Computed values

rev-vdW-DF2//r²SCAN+rVV10 gives the reaction O-H* + Co(MeCp)2 → O-Co(MeCp)* + MeCpH (first ligand exchange) on α-cristobalite SiO2(101) with 4.9 single silanols per nm² (1.63 nm² cell) (remark: not checked against measurements) an adsorption energy before reaction, E(adsorbed) − E(separated) of -0.72 eV and an E$_{rxn}$ with the gaseous product still adsorbed, relative to the separated reactants of 0.28 eV.